Simulation summary

CdSn5Te6 (space group C2/m) / SCAN (remark: doubtful: it includes the strain energy of another functional's geometry) / heat of formation -0.23 eV atom⁻¹
Ba3OS2 (space group P-3m1), P-3m1 order with 17% unlike pairs / LDA (remark: doubtful: it includes the strain energy of another functional's geometry) / heat of formation -2.35 eV atom⁻¹
WCoRu3 (space group Cm) / PBEsol / heat of formation 0.06 eV atom⁻¹
Hf2NiRh (space group P4/mmm) / r2SCAN / heat of formation -0.66 eV atom⁻¹
Ag7Pb3 (space group C2/m) / r2SCAN / heat of formation 0.10 eV atom⁻¹
ordered PbSe0.5S0.5 (space group P-4m2) / RPA@r2SCAN / heat of formation -0.35 eV atom⁻¹
Ca3IrO6 (space group Fm-3m) / AM05 (remark: doubtful) / heat of formation -1.91 eV atom⁻¹
AlPO2Se2 (space group P1) / HSE06 / heat of formation -1.50 eV atom⁻¹